Calculated properties

Formula  Space group  Theory  Result
tetragonal Y2Ni3Ga4Al  No. 115  r²SCAN  d_NN(Ni–Ga) 2.33 angstrom; d_NN(Ga–Al) 2.51 angstrom; d_NN(Y–Ga) 3.07 angstrom
trigonal Pd2IrTe6  No. 162  r²SCAN+rVV10  E_form -0.35 eV per atom
tetragonal Ca4GeSe5  No. 79  r²SCAN+rVV10  formation energy relative to the convex hull 36 meV/atom; cohesive energy (E_coh) 4.52 eV per atom; density ρ 4.10 g/cm3
monoclinic BaFe2GeN2  No. 11  HSE  calculated direct gap E_g^dir 0.51 eV
tetragonal SrCu2Sb2O4Se2  No. 139  r²SCAN+rVV10  per-atom electron population of the occupied Cu(3d) states 9.6; DOS-weighted average of E − E_F over occupied Cu 3d states -2.73 eV; per-atom electron population of the occupied Sb(5s) states 1.5; DOS-weighted average of E − E_F over occupied Sb 5s states -6.70 eV; per-atom electron population of the occupied Sb(5p) states 1.6; DOS-weighted average of E − E_F over occupied Sb 5p states -3.84 eV
monoclinic Gd2Si2O7  No. 14  HSE  calculated direct gap E_g^dir 6.57 eV
monoclinic NiAgZn4  No. 12  r²SCAN  mean Bader charge on nickel atoms -0.32 e; mean Bader charge on silver atoms -0.30 e; mean Bader charge on zinc atoms 0.16 e
RbPbMoF6  Imma  r²SCAN+U  mean Bader charge on rubidium atoms 0.93 e; mean Bader charge on lead atoms 1.62 e; mean Bader charge on molybdenum atoms 2.15 e; mean Bader charge on fluorine atoms -0.78 e
monoclinic Sc2Ti3Si4  No. 14  r²SCAN  DOS at the Fermi level 0.70 per eV per atom
orthorhombic ScMg5Ga6  No. 71  r²SCAN  bulk modulus 60 GPa
K4B10O15(OH)4  C2/c  r²SCAN  d_NN(H–O) 0.98 angstrom; d_NN(B–O) 1.35 angstrom; d_NN(K–O) 2.69 angstrom
triclinic C24H28B2N16O2Sr  No. 2  r²SCAN+rVV10  per-atom electron population of the occupied N(2p) states 3.6; occupied N 2p band center relative to the valence band maximum -4.48 eV; per-atom electron population of the occupied H(1s) states 0.7; occupied H 1s band center relative to the valence band maximum -6.50 eV